DFT results

* ordered CdS<sub>0.5</sub>Se<sub>0.5</sub> (P3m1, no. 156): DFT-LDA lowest zone-center optical phonon frequency (negative if imaginary) 38.48 cm⁻¹
* zinc-blende germanium carbide, +2.4% uniaxial strain along [111]: DFT (r2SCAN) lowest zone-center optical phonon frequency (negative if imaginary) 637.8 cm⁻¹, mean electronic dielectric constant ε<sub>∞</sub> 7.697, static refractive index n(0) averaged over directions 2.774, birefringence Δn (n<sub>e</sub> − n<sub>o</sub>) 0.079
* cubic perovskite CsCaCl3 (Pm-3m), +1.5% biaxial strain in the (110) plane: PET-MAD-S 1.6+D3(BJ) (machine-learned potential) lowest zone-center optical phonon frequency (negative if imaginary) 46.81 cm⁻¹
* tantalum disulphide, 2D sheet, +3% biaxial strain in its plane: DFT-LDA lowest zone-center optical phonon frequency (negative if imaginary) 203.5 cm⁻¹
* B<sub>2</sub>NP (R3m, no. 160), +1.6% biaxial strain in the (11-20) plane: DFT (PBEsol) lowest zone-center optical phonon frequency (negative if imaginary) 292.7 cm⁻¹
* Fe<sub>2</sub>CoMn (P4/mmm, no. 123): DFT (PBEsol) lowest zone-center optical phonon frequency (negative if imaginary) 125.6 cm⁻¹
* tetragonal BaTiO3 (P4mm), +0.75% biaxial strain in the (001) plane: rigid-ion Morse (force field) (remark: doubtful) lowest zone-center optical phonon frequency (negative if imaginary) 189.4 cm⁻¹
* ordered Ge<sub>0.5</sub>Sn<sub>0.5</sub>O<sub>2</sub> (P2<sub>1</sub>/c, no. 14), +1.6% biaxial strain in the (001) plane: PET-MAD-S 1.6 (machine-learned potential) lowest zone-center optical phonon frequency (negative if imaginary) 138.8 cm⁻¹
* greenockite (cadmium monosulfide), -2.4% biaxial strain in the (0001) plane: DFT-LDA lowest zone-center optical phonon frequency (negative if imaginary) 37.89 cm⁻¹
* trisodium arsenide (Fm-3m, no. 225), -1% uniaxial strain along [110]: optB88-vdW lowest zone-center optical phonon frequency (negative if imaginary) 96.41 cm⁻¹
* LuSi<sub>2</sub>NbO<sub>8</sub> (I-4m2, no. 119): DFT (PBEsol) lowest zone-center optical phonon frequency (negative if imaginary) 120.8 cm⁻¹, mean electronic dielectric constant ε<sub>∞</sub> 4.463, static refractive index n(0) averaged over directions 2.112, birefringence Δn (n<sub>e</sub> − n<sub>o</sub>) 0.087
* GeSb<sub>2</sub>S<sub>2</sub>Te<sub>2</sub>, 2D sheet: rVV10 lowest zone-center optical phonon frequency (negative if imaginary) 30.81 cm⁻¹